DFT results

1. interstitial O in non-crystalline InGaZnO₄, at a site where it rests at charge 0 as a peroxide ion, with O bonded to Ga at 2.04 Å, Zn at 2.16 Å, In at 2.27 Å, and O bonded to Ga at 2.06 Å, Ga at 2.15 Å, In at 2.42 Å: HSE06 (remark: a learned potential made the glass; not checked against measurements, and a related check on crystals missed; the RPA puts such levels lower in energy; one site in one model) transition level below conduction band (0/-2) 0.80 eV